First-principles data

According to r2SCAN+rVV10, the MoSi-terminated Mo<sub>3</sub>Si (001)–Pb (001) interface has a W<sub>sep</sub> of 1.63 J m-2, an adhesion work (no more than twice the surface energy of the metal) of 0.93 J m-2, a contact angle θ of 0 degrees and an interface spacing of 2.38 Å.

According to r2SCAN+rVV10, Pm-3m MgAu(111) on P-62m CaAgP(10-10) (remark: this method failed a lab check: work of separation) has a W<sub>sep</sub> of 1.83 J m-2.